Simulation summary

Pt2GeSi2 (P21/m), (010) surface, 7.2 Å film by HSEsol+SOC -> N(E) within ~0.2 eV of E_F 0.392 states/eV per atom
Ge₂Si₁₀H₃, isolated sheet, H → Cl in the outermost H layer by sX-LDA -> IP 6.2 eV
V₁₂GaCoRh₂ (Fm3̄) by BLYP -> N(E) within ~0.4 eV of E_F 1.165 states/eV per atom
IrSn₂ (Fm3̄m), Ge_Sn defect, dopant: Ge, 6.25% by PBEsol -> N(E) within ~0.4 eV of E_F 0.451 states/eV per atom
ordered In₀.₆₂₅Ga₀.₃₇₅Te₀.₂₅Se₀.₇₅ (Cm) by PET-OMAD-S+D3(BJ) (machine-learned potential) -> min. optical phonon freq. at Γ (imag. as negative) 32.18 cm⁻¹
Rh₅Ni₄ (I4/mmm) by r2SCAN -> unit-cell parameter a 7.856 Å, c lattice constant 3.675 Å, crystallographic density D_x 10.97 g/cm³, mean NN distance 2.592 Å, minimum interatomic distance 2.590 Å
AuAg₂ (Immm), (100) slab, film thickness 10.0 Å by r2SCAN -> mean NN distance 2.840 Å, extent of the slab's atomic coordinates along the surface normal 8.551 Å, minimum interatomic distance 2.811 Å
ordered SrCuInSe₂.₅S₀.₅ (Cm) by PET-OMat-S (machine-learned potential) -> V/N 24 Å³ per atom
Pd₂NiTe₆ (P3̄1m), (101̄0) slab, film thickness 17.9 Å by SOGGA -> N(E) within ~0.2 eV of E_F 0.498 states/eV per atom
Sb4STe5 (Pm), Bi substituting for Te (site 5 of 5), 20% Bi by HSE06+D3(BJ) -> theoretical gap between the highest occupied and lowest unoccupied levels 0.000 eV
Ta₂TiSi₃C₆ (P3m1), N_C defect (site 5 of 6), 1 out of 18 by r2SCAN+D3(BJ)-ATM -> substitution energy -1.7 eV
half-Heusler TiPtGe (F4̄3m), Y_Pt defect, 1 out of 8 by r2SCAN -> unit-cell parameter a 6.058 Å, average distance from the dopant site to its 8 nearest neighbors 3.023 Å, atomic volume change ΔΩ/Ω_0 5.678 %
CrPd₃Au₂ (P2/m) by optPBE-vdW -> N(E) within ~0.4 eV of E_F 0.871 states/eV per atom, maximum local spin moment 3.178 μB
Ti2PdSi2 (P4/mbm) by BEEF-vdW -> N(E) within ~0.4 eV of E_F 0.622 states/eV per atom
WMoS4, V substituting for Mo in a sheet, 1 in 6 by MACE-MPA-0 (machine-learned potential) -> substitution energy 0.0 eV
Mg3Y2Au4 (P-3m1), (10-10) surface, 12.3 Å film by HSE06 (remark: doubtful: the cell's symmetry or starting geometry may have kept it from a lower structure) -> E_vac − E_F 3.2 eV